DFT results

Zn5S2SeTe2 (R3m) by PBEsol (remark: without LO-TO splitting) -> highest-frequency Γ mode without LO–TO splitting 324 cm^-1
tetragonal Ta3W4Cr (P4/mmm, tetragonal) by PET-OMat-S (machine-learned potential) (remark: without LO-TO splitting) -> highest-frequency Γ mode without LO–TO splitting 299 cm^-1
tetragonal BaCaLa (P4/nmm, tetragonal) by PBEsol (remark: without LO-TO splitting) -> highest-frequency Γ mode without LO–TO splitting 136 cm^-1
tetragonal TiTaSi (P4/nmm, tetragonal) by PET-MAD-S 1.6 (machine-learned potential) (remark: without LO-TO splitting) -> highest-frequency Γ mode without LO–TO splitting 403 cm^-1
monoclinic Sr2AlGeAs (P21/m, monoclinic) by PBEsol (remark: without LO-TO splitting) -> highest-frequency Γ mode without LO–TO splitting 396 cm^-1
Hf3PTe3 (P21/m) by PBEsol (remark: without LO-TO splitting) -> highest-frequency Γ mode without LO–TO splitting 407 cm^-1
monoclinic Mg2GaAl2 (P2/m, monoclinic) by PET-MAD-S 1.6 (machine-learned potential) (remark: doubtful; without LO-TO splitting) -> highest-frequency Γ mode without LO–TO splitting 340 cm^-1
monoclinic Sc5CO5 (C2/m, monoclinic) by MACE-MPA-0 (machine-learned potential) (remark: without LO-TO splitting) -> highest-frequency Γ mode without LO–TO splitting 577 cm^-1
orthorhombic Cd4HgSSe4 (Imm2, orthorhombic) by PBEsol (remark: without LO-TO splitting) -> highest-frequency Γ mode without LO–TO splitting 251 cm^-1
monoclinic Hf4ZrS4Se6 (Cm, monoclinic) by PET-OMat-S+D3(BJ) (machine-learned potential) (remark: without LO-TO splitting) -> highest-frequency Γ mode without LO–TO splitting 309 cm^-1
orthorhombic Mn2Co3Si (Cmmm, orthorhombic) by PET-OMat-S (machine-learned potential) (remark: without LO-TO splitting) -> highest-frequency Γ mode without LO–TO splitting 353 cm^-1
tetragonal Na3TaS4 (I-42m, tetragonal) by PBEsol (remark: without LO-TO splitting) -> highest-frequency Γ mode without LO–TO splitting 434 cm^-1